Calculated properties

| formula | symmetry | method | result |
|---|---|---|---|
| KCuP2O6 | C2/c | r²SCAN | density of states effective mass for electrons 0.67 m0; effective conduction band density of states (300 K) 1.4e+19 per cm³; CB1–CB2 separation 1.51 eV; m_h* (DOS) 32 m0; effective density of states for holes at T = 300 K 4.6e+21 per cm³; energy separation between the two highest valence bands 0.00 eV |
| AgHfF5 | Immm | r²SCAN | ρ_calc 5.11 g/cm3 |
| AcCu2GeSi | I4mm | r²SCAN | Drude plasma energy ħΩ_p 5.05 eV; Fermi-surface rms average of v_F 7.90 ×10⁵ m/s; ρλ 15.5 ×10⁻¹⁶ Ω m²; smallest intraband plasma frequency 4.96 eV; maximum plasma energy ħω_p 5.21 eV; product of resistivity and electron mean free path along the most favourable axis 13.8 ×10⁻¹⁶ Ω m² |
| V4MoRu3 | Pmmm | r²SCAN | elastic shear modulus 110 GPa; modulus of elasticity in tension 289 GPa; Poisson's ratio ν 0.31; ρ_calc 9.21 g/cm3; bulk modulus −V(∂P/∂V) 254 GPa; universal anisotropy 0.06 |